First-principles data

r²SCAN predicts that the neutral Va_{Pb} defect (next to 1 As and 5 I) in Pb4AsI5 (P-1) (30-atom supercell) (remark: doubtful: the moment doesn't fit the electron count, so bands are partly filled on this k-mesh) has a net μ_spin per cell of 0.500 Bohr magnetons and a maximum local spin moment of 0.198 Bohr magnetons. HSE gives the O_{P} defect (site 4 of 7) in In4Al3P7 (R3m) (1 of 21 replaced) (remark: doubtful) a net μ_spin per cell of 0.500 Bohr magnetons and a maximum local spin moment of 0.022 Bohr magnetons. r²SCAN predicts that the neutral Va_{As} defect (site 1 of 3) in GaAl5PAs5 (R3) (24-atom supercell) (remark: doubtful) has a net μ_spin per cell of 1.001 Bohr magnetons. r²SCAN predicts that the neutral Va_{Zn} defect (site 1 of 8) in Zn8SSe7 (P3m1) (48-atom supercell) (remark: doubtful: the moment doesn't fit the electron count, so bands are partly filled on this k-mesh) has a net μ_spin per cell of 0.845 Bohr magnetons and a maximum local spin moment of 0.107 Bohr magnetons. GGA-PBEsol gives the neutral Va_{Ga} defect (site 3 of 4) in Ga4Al2N5P (Cm) (36-atom supercell) (remark: doubtful) a net μ_spin per cell of 0.909 Bohr magnetons. LDA predicts that the neutral Li_{i} defect in Li2AgBiCl6 (R3) (30-atom supercell) has a net μ_spin per cell of 1 Bohr magnetons and a maximum local spin moment of 0.411 Bohr magnetons. GGA-PBEsol predicts that the neutral Va_{Li} defect in LiFeO3 (R-3) (40-atom supercell) (remark: doubtful: the moment doesn't fit the electron count, so bands are partly filled on this k-mesh) has a net μ_spin per cell of 0.508 Bohr magnetons and a maximum local spin moment of 2.067 Bohr magnetons. PBEsol+SOC predicts that the Na_{Si} defect in α-quartz silica (P3_221) (Na doping level: 16.7%) (remark: doubtful: the cell's symmetry or starting geometry may have kept it from a lower structure) has a net μ_spin per cell of 3 Bohr magnetons and a maximum local spin moment of 0.607 Bohr magnetons. r2SCAN+rVV10 predicts that the Li_{Co} defect (site 1 of 2) in Co3Se4O10Cl2 (C2/m) (1 of 6 replaced) has a net μ_spin per cell of 16 Bohr magnetons and a maximum local spin moment of 2.742 Bohr magnetons. GGA-PBEsol gives the Li_{Ge} defect in β-germanium nitride (1 of 18 replaced) a net μ_spin per cell of 2.996 Bohr magnetons and a maximum local spin moment of 0.513 Bohr magnetons. GGA-PBEsol gives the Cd_{Ga} defect in Fr2AgGaF6 (Fm-3m) (1 of 4 replaced) (remark: doubtful) a net μ_spin per cell of 0.250 Bohr magnetons and a maximum local spin moment of 0.049 Bohr magnetons. MS0 gives the Rh_{Ru} defect in NaLa2RuO6 (P2_1/c) (1 of 4 replaced) (remark: not the ground state) a net μ_spin per cell of 11 Bohr magnetons and a maximum local spin moment of 2.037 Bohr magnetons.